Computed values

* 4H SiC (11-20) covered by Cs2ZrCl6 (100): r2SCAN+rVV10 W_sep 0.306 J m⁻², minimum distance across the interface d_min 2.30 Å, interface dipole -2.44 eV